1. TiCu2Al (Fm-3m, #225), Zn_Ti, 1 out of 8: HSE06 energy of substitution 0.92 eV
2. D019 Ni3In, Fe_Ni, 1 out of 18: PBEsol unit-cell parameter a 5.280 angstrom, cell length c 4.175 angstrom, average bond length at the dopant site (12 nearest neighbors) 2.606 angstrom, relative change in volume per atom 0.567 %
3. HfGaS (P4/nmm, #129): r2SCAN+D3(BJ)-ATM DOS within ~0.4 eV of E_F 0.329 states/eV per atom
4. TaNb2W3 (P4/mmm), (110) surface, 4.5 Å film: HSE06 (remark: doubtful: it includes the strain energy of another functional's geometry) γ_surf 3.14 J/m^2
5. V2PdAgS4 (P-3m1, #164), neutral Pd_S (next to 1 Ag and 3 V), 32-atom cell, chemical potentials of the pure elements: r2SCAN energy of formation 3.27 eV
6. Rb2NiSb2, film with its surfaces parallel to the (100) planes, thickness ≈ 7 Å, indices referred to the ordered cell, As substituted for the outermost Sb: PBEsol conduction band minimum below the vacuum level 1.21 eV
7. purple gold (AuAl2), Li_Al, 1 out of 32: PET-MAD-S 1.6 (machine-learned potential) energy of substitution 0.28 eV
8. Bi3Sb5O4S8 (Imm2, #44): r2SCAN+D3(BJ) average volume per atom 20.4 Å³/atom
9. (010) MgZnTe2 surface (Pna21, #33), thickness t = 17.7 Å: HISS ionization potential (IP) 6.32 eV
10. (100) YZnRhGe2 surface (I-4m2, #119), thickness t = 6.0 Å: PBEsol electron work function 4.26 eV
11. SrGaSi (P-6m2), Zn substituting for Ga, 1 in 8: HSE06 energy of substitution -0.09 eV
12. ZrAuGaSn (Pmmm), Tl substituting for Ga, 1 in 8: PBEsol DOS within ~0.4 eV of E_F 0.436 states/eV per atom
13. Cu2Ni4Pd (Cm): PBEsol (remark: doubtful: two programs disagree under PBEsol) DOS within ~0.4 eV of E_F 1.374 states/eV per atom
14. Ir2ZnAl (Fm-3m), (110) surface, 12.7 Å film: optB88-vdW calculated E_gap 0.00 eV
15. Ca2PdCu4Ge3 (P-4m2), neutral Ca vacancy, 30-atom cell: vdW-DF2 DOS within ~0.4 eV of E_F 0.422 states/eV per atom
16. (001) FeSbTe surface (P21/c, #14), thickness t = 5.9 Å: PBEsol net magnetization 0.43 μ_B/atom